Calculated properties

Ba2PCl (space group R-3m) by HSEsol → computed smallest direct gap 1.76 eV, crystal density 4.13 g/cm³, ΔE vs. competing phases -41 meV atom⁻¹ [experiment: density 4.01 g/cm³ (anti-α-NaFeO2 type)]
CuV2O6 (space group P-1) by r²SCAN+U → computed smallest direct gap 1.59 eV
barium hexafluorotitanate (space group R-3m) by HSE06 hybrid DFT → computed smallest direct gap 6.95 eV, crystal density 4.25 g/cm³, ΔE vs. competing phases -97 meV atom⁻¹
AgYTe2 (space group P-3m1) by HSE06 hybrid DFT → computed smallest direct gap 1.81 eV
Ti3Co5Al3 (space group P3m1) by DFT (PBE) → computed smallest direct gap 0.45 eV
perovskite strontium hafnium sulfide by HSE06 hybrid DFT → computed smallest direct gap 2.32 eV
Li2CuTaSe4 (space group P-42m) by HSE06 hybrid DFT → computed smallest direct gap 3.23 eV, crystal density 4.21 g/cm³, ΔE vs. competing phases 0 meV atom⁻¹
monoclinic SrBiO3 by r²SCAN+D3 → computed smallest direct gap 1.44 eV
Al3CrO6 (space group R-3) by r²SCAN+U → computed smallest direct gap 3.99 eV
Zn3FeTeSe3 (space group Pmm2) by HSE06 hybrid DFT → computed smallest direct gap 2.37 eV
CaY2ThTe6 (space group Fdd2) by HSE06 hybrid DFT → computed smallest direct gap 1.48 eV
BaMgSi (space group I41md) by HSE06 hybrid DFT → computed smallest direct gap 0.31 eV
Rb2Ba2BiI3 (space group R-3m) by HSE06 hybrid DFT → computed smallest direct gap 1.76 eV
MnVO2F4 (space group P1) by r²SCAN+U → computed smallest direct gap 1.72 eV
YSiF7 (space group P21) by HSE06 hybrid DFT → computed smallest direct gap 10.19 eV
CdMnGa4S8 (space group P-4) by r²SCAN+rVV10 → computed smallest direct gap 2.54 eV
Cs3PdSn3Bi (space group P21/m) by DFT (PBE) → computed smallest direct gap 0.67 eV
IrTeBr (space group C2/m) by HSE06 hybrid DFT → computed smallest direct gap 1.52 eV
RbKFe4O7 (space group P63mc) by r2SCAN meta-GGA → computed smallest direct gap 1.82 eV
rubidium hydroxide (space group Cmc21) by r²SCAN+D3 → computed smallest direct gap 4.44 eV
YInTe2 (space group R-3m) by DFT (PBE) → computed smallest direct gap 0.87 eV
KCdP (space group P-6m2) by HSEsol → computed smallest direct gap 0.98 eV, crystal density 3.66 g/cm³, ΔE vs. competing phases 33 meV atom⁻¹
Tl2PdI4Br2 (space group P21/c) by HSE06 hybrid DFT → computed smallest direct gap 0.85 eV
LiGaI3 (space group P63/mcm) by r²SCAN+rVV10 → computed smallest direct gap 2.35 eV